zinc-blende cadmium(II) selenide / DFT-PBE / bulk modulus K: 45 GPa; vs experiment: CdSe (P63mc): bulk modulus = 53 GPa
orthorhombic Br1 H2 Li1 O1 (#63), neutral Li vacancy defect (2-fold site), 40-atom supercell, referenced to the pure elements / DFT-PBE / defect formation energy: 4.65 eV
NiIBr (R3m) / DFT (LDA) / max. atomic spin moment ms: 1.239 μB
AgAl3 (Cmmm), neutral Al-on-Ag antisite, 32-atom cell, Ag-rich / SCAN (remark: doubtful: it includes the strain energy of another functional's geometry) / defect formation energy: 0.14 eV
orthorhombic O5 Ti1 W1(100) (#31), film thickness 5.7 Å / DFT-PBE / mean nearest-neighbor separation: 1.782 angstrom / film thickness measured between the outermost atomic centers: 5.826 angstrom / minimum distance between any two atoms: 1.696 angstrom
Ag2PdO2 (Immm), (010) surface, 9.1 Å film / DFT (r2SCAN) / work function φ: 4.94 eV
trigonal ordered As₂Se₀.₅S₀.₅ (#156) / DFT-PBEsol / N(E) within ~0.4 eV of EF: 0.374 states/eV per atom
Ge2BiSb3Te8 (Pm), sheet, 1 layer / HSE06@PBE (remark: doubtful) / conduction band minimum below the vacuum level: 4.63 eV